The reaction [C8H17S]* + MoCl5 → Cl* + [C8H17S]MoCl4 at a full inhibitor layer of 1-octanethiol (bound by OctSH → C8H17S* + ½ H2; 5.6 per nm²), less one molecule per cell, on bare TiN(100) (1.78 nm² cell) was studied in optB88-vdW//r²SCAN+rVV10 (remark: not checked against measurements; the reference layer relaxed to a lower form), where its overall energy change of reaction from isolated reactants to isolated products equals 0.46 eV.
The reaction O-[C3H9Si]* + Y(MeCp)3 → O-Y(MeCp)2* + [C3H9Si]MeCp (Y(MeCp)3 = tris(methylcyclopentadienyl)yttrium) at a full inhibitor layer of (dimethylamino)trimethylsilane (bound by SiMe3(NMe2) + H* → SiC3H9* + C2H7N; 2.8 per nm²) on amorphous SiO2 with 4.1×10¹⁴ OH/cm² (A = 1.45 nm² per cell) was studied in r²SCAN+rVV10 (remark: not checked against measurements; a spectator ligand has slipped on or left its metal; one patch of a glass that a learned potential made; the slab has a lower form), where its ΔE_r for forming the adsorbed products from the non-interacting reactants equals 2.37 eV.
The reaction O-H* + Mo(MeCp)(CO)2(NO) → O-Mo(CO)2(NO)* + MeCpH (Mo(MeCp)(CO)2(NO) = dicarbonyl(methylcyclopentadienyl)(nitrosyl)molybdenum) on amorphous MoO3 with 4.1 OH per nm² (a model of molybdenum's native oxide) (1.46 nm² cell) was studied in optB88-vdW//r²SCAN+rVV10 (remark: not checked against measurements; one patch of a glass that a learned potential made), where its ΔE_r for forming the adsorbed products from the non-interacting reactants equals -1.17 eV.
Within rev-vdW-DF2//r²SCAN+rVV10, the reaction O-H* + Hf(MeCp)2Me(OMe) → O-Hf(MeCp)2Me* + MeOH (Hf(MeCp)2Me(OMe) = methoxo(methyl)bis(methylcyclopentadienyl)hafnium) on 4H-SiC(0001), with one OH on each top Si atom (0.98 nm² cell) (remark: not checked against measurements; on the hexagonally stacked one of this polytype's two terraces) is found to have an overall energy change of reaction from isolated reactants to isolated products of 0.82 eV.
The reaction O-[C3H9Si]* + Ru(EtCp)2 → O-Ru(EtCp)* + [C3H9Si]EtCp (Ru(EtCp)2 = bis(ethylcyclopentadienyl)ruthenium) at a full inhibitor layer of (dimethylamino)trimethylsilane (bound by SiMe3(NMe2) + H* → SiC3H9* + C2H7N; 2.8 per nm²), less one molecule per cell, on wz-CoO(0001) with 5.7 bridging OH nm⁻², as a model of the native oxide on cobalt (A = 1.40 nm² per cell) was studied in optB88-vdW//r²SCAN+rVV10 (remark: not checked against measurements; this method nearly closes the oxide's gap), where its ΔE_r for forming the adsorbed products from the non-interacting reactants equals 1.96 eV and its overall energy change of reaction from isolated reactants to isolated products equals 2.56 eV.
Within optB88-vdW//r²SCAN+rVV10, the reaction Hf(NO3)4 → HfN4O12* (with its ring open) on clean c-TaN(100), distorted (A = 1.54 nm² per cell) (remark: not checked against measurements; a structure isn't fully relaxed; its electronic state is in doubt; the ideal slab's distortion is peculiar to this cell) is found to have a ΔE_r for forming the adsorbed products from the non-interacting reactants, with the surface annealed of -8.86 eV.
Within r²SCAN+rVV10, the reaction Hf(NMe2)4 → Hf(NMe2)3* + NMe2* (Hf(NMe2)4 = tetrakis(dimethylamido)hafnium) at a full inhibitor layer of aniline (bound by aniline → C6H6N* + ½ H2; 3.5 per nm²), less one molecule per cell, on O-precovered W(110) (θ = 0.5 ML, threefold hollows, 2×1 structure) (A = 1.70 nm² per cell) (remark: not checked against measurements) is found to have a ΔE_r for forming the adsorbed products from the non-interacting reactants of -0.52 eV.
The reaction N-H* + Ru(dmbd)(CO)3 → N-Ru(CO)3(dmbd·H)* (Ru(dmbd)(CO)3 = tricarbonyl(2,3-dimethylbutadiene)ruthenium) on β-Si3N4(0001) with 6.0 Si-H/nm² and 6.0 NH/nm² (A = 1.50 nm² per cell) was studied in HSE06-D3(BJ)//r²SCAN+rVV10 (remark: not checked against measurements), where its ΔE_r for forming the adsorbed products from the non-interacting reactants, with the surface annealed equals 0.24 eV.
Within rev-vdW-DF2//r²SCAN+rVV10, the reaction [C4H9S]* + AlEt3 → Et* + [C4H9S]AlEt2 (AlEt3 = triethylaluminium) at a full inhibitor layer of butanethiol (bound by BuSH → C4H9S* + ½ H2; 6.1 per nm²) on bare (111) face of copper (A = 1.48 nm² per cell) (remark: not checked against measurements; a surface atom is drawn up, over an unknown barrier) is found to have a ΔE_r for forming the adsorbed products from the non-interacting reactants of 1.20 eV and an overall energy change of reaction from isolated reactants to isolated products of 1.78 eV.
Within optB88-vdW//r²SCAN+rVV10, the reaction Mo(CO)6 → Mo(CO)5* + CO on hydroxylated (0001) face of hexagonal wurtzite ZnO with OH in bridging positions at 5.6 groups per nm² (A = 1.08 nm² per cell) (remark: not checked against measurements; the polar slab has an unscreened field) is found to have a ΔE_r for forming the adsorbed products from the non-interacting reactants of -0.49 eV, an overall energy change of reaction from isolated reactants to isolated products of -0.19 eV and an energy of desorption of the volatile product of 0.30 eV.
The reaction Si-H* + Ru(EtCp)2 → Si-Ru(EtCp)* + EtCpH (Ru(EtCp)2 = bis(ethylcyclopentadienyl)ruthenium) at a full inhibitor layer of butanethiol (bound by BuSH + NH2* → C4H9S* + NH3; 3.4 per nm²), less one molecule per cell, on Si(100)-(2×1), with one NH2 and one H on each dimer, and every NH2 on the same side of the row (1.18 nm² cell) was studied in rev-vdW-DF2//r²SCAN+rVV10 (remark: not checked against measurements), where its ΔE_r for forming the adsorbed products from the non-interacting reactants equals 0.21 eV.
The reaction Ru(tmm)(CO)3 → Ru(tmm)(CO)2* + CO* (Ru(tmm)(CO)3 = tricarbonyl(trimethylenemethane)ruthenium) at a full inhibitor layer of (dimethylamino)trimethylsilane (bound by SiMe3(NMe2) → SiC5H14N* + H*; 2.7 per nm²), less one molecule per cell, on bare CoSi2(111), ending in a Si-Co-Si trilayer (1.10 nm² cell) was studied in r²SCAN+rVV10 (remark: not checked against measurements), where its ΔE_r for forming the adsorbed products from the non-interacting reactants equals -1.95 eV.
The reaction HfCl4 → HfCl3* + Cl* at a full inhibitor layer of isopropanol (bound by iPrOH + OH* → C3H7O* + H2O; 5.0 per nm²) on amorphous HfO2 with 6.7×10¹⁴ OH/cm² (A = 1.19 nm² per cell) was studied in r²SCAN+rVV10 (remark: not checked against measurements; includes a rearrangement of the surface; one patch of a glass that a learned potential made; other bonds change too), where its ΔE_r for forming the adsorbed products from the non-interacting reactants equals -0.74 eV.
The reaction MoO2Cl2 → MoO2Cl* + Cl* at a full inhibitor layer of (dimethylamino)trimethylsilane (bound by SiMe3(NMe2) → SiC3H9* + C2H6N*; 1.1 per nm²), less one molecule per cell, on (2×2) oxygen-covered Ru(0001) surface (¼ ML in threefold hcp sites) (A = 1.76 nm² per cell) was studied in optB88-vdW//r²SCAN+rVV10 (remark: not checked against measurements), where its ΔE_r for forming the adsorbed products from the non-interacting reactants equals -2.91 eV.
The reaction O-H* + Ru(EtCp)2 → O-Ru(EtCp)* + EtCpH (Ru(EtCp)2 = bis(ethylcyclopentadienyl)ruthenium) at a full inhibitor layer of aniline (bound by aniline + OH* → C6H6N* + H2O; 4.3 per nm²), less one molecule per cell, on amorphous InGaZnO4 with 6.9 OH per nm² (1.16 nm² cell) was studied in rev-vdW-DF2//r²SCAN+rVV10 (remark: not checked against measurements; a spectator ligand has slipped on or left its metal; one patch of a glass that a learned potential made; the slab has a lower form), where its ΔE_r for forming the adsorbed products from the non-interacting reactants equals 2.48 eV.
The reaction Ru(EtCp)(dmpd) → C14H19Ru* + H* (by C-H scission; Ru(EtCp)(dmpd) = (2,4-dimethylpentadienyl)(ethylcyclopentadienyl)ruthenium) on pristine C54-TiSi2(001) (A = 1.57 nm² per cell) was studied in RPBE//r²SCAN+rVV10 (remark: not checked against measurements; other bonds change too; the slab has a lower form), where its ΔE_r for forming the adsorbed products from the non-interacting reactants, with the surface annealed equals -0.87 eV.